{"formula": "W_Hf near the a-HfO2/a-SiO2 interface", "case": "0.3 Å deep in the a-HfO2 layer measured from interface 2, bonded to 7 O", "xc": "DFT-HSE06", "remark": "one site in one model; a metastable level; includes a wider rearrangement of the stack; not converged with the cell's size; this method missed its lab check", "Et − Ev (0/-2), a-HfO2 [eV]": 4.14}